{"formula": "RuSi", "sg": "Pm-3m", "case": "chlorine hopping between interstitial positions, at the highest-energy saddle point for 3D diffusion, Cl coordinated by 4 Si and 2 Ru", "xc": "r2SCAN meta-GGA", "remark": "rough, from a coarse k-mesh", "V_rel [Å3]": 27.2}
{"formula": "HfO2 on (001) silicon", "case": "O atom (bonded to 3 Hf at 2.09 to 2.12 Å; 3.2 Å from the defect's centre; 2.4 Å into the amorphous HfO2 from the interface) at a Si dangling bond (backed by three Si) with added Cl (charge 0; 0.3 Å into the amorphous HfO2 from the interface) in a stack", "xc": "r²SCAN ΔSCF on HSE06 geometries", "remark": "atoms' shifts narrowly missed their lab check; one small model of the interface", "EB − ⟨EB⟩ for O 1s (average taken inside the amorphous HfO2 without the defect) [eV]": -0.15}
{"formula": "C", "sg": "Fd-3m", "case": "Au_i, in the energetically most favorable arrangement on its migration route", "xc": "r2SCAN meta-GGA", "remark": "this method missed its lab check", "algebraically smallest eigenvalue of Pij, the elastic dipole tensor, in the -1 charge state with EF at the valence-band edge (positive if the crystal expands) [eV]": 56.4, "P2 (principal elastic dipole components ordered P1 ≤ P2 ≤ P3, positive = expansive), q = -1, EF = E_VBM [eV]": 64.7, "largest principal value of the elastic dipole tensor in charge state -1 with the Fermi level at the VBM (positive for lattice expansion) [eV]": 100.2}
{"formula": "CH2 adsorbed on bare monoclinic ZrO2(-111)", "case": "coverage 0.75 per nm², intact", "xc": "ωB97M-V//r²SCAN+rVV10", "remark": "not checked against measurements", "E_ads (negative for stable adsorption) [eV]": -3.24}
{"formula": "amorphous Ta3N5 network", "case": "one H2O molecule, min.-energy site, 1 cell, d(center–nearest atom) = 2.33 Å in pristine glass, min. contact d(H···N) = 2.20 Å", "xc": "rev-vdW-DF2 on r²SCAN+rVV10 geometries", "remark": "not checked against measurements; a learned potential made the glass; for the intact gas, which may also react with the glass", "ΔE_sol (free gas → dissolved state, negative if exothermic) [eV]": -0.49}
{"formula": "ZnO", "case": "Cu_Zn–V_Zn, charge -1, spin 1, about Cs symmetry, nucleus: Zn with 4 O at 1.95 to 2.02 Å, 3.26 Å from the atom with the most spin, mean of 2 alike", "xc": "HSE06 hybrid DFT", "remark": "the isotropic part lacks core polarization", "a_iso(⁶⁷Zn) [MHz]": -2.44, "Zn-67 anisotropic HFCC A_dip (A∥ = A_iso + 2A_dip) [MHz]": 0.31}
{"formula": "a-Al2O3 with OH coverage of 7.2 nm⁻²", "case": "reacted W(NtBu)2(NMe2)2 (turned into C12H31N4W (with H from the slab, on O)), θ = 0.45 nm⁻²", "xc": "r²SCAN on r²SCAN+rVV10 geometries", "remark": "one small patch, and a learned potential made the glass; the surface is metastable, as it has a lower form; other products may be lower", "change in vacuum level on adsorption (after minus before) [eV]": -0.65}
{"formula": "Ag", "sg": "Fm-3m", "case": "Mn replacing Ag at the peak of the γ-surface path for a 1/6[11-2] displacement on (111)", "xc": "RPBE on r²SCAN geometries", "remark": "not checked against measurements", "segregation energy at the site closest to the fault plane (negative = bound) [eV]": 0.018, "segregation energy at the lowest-energy site near the fault (negative = bound) [eV]": 0.000}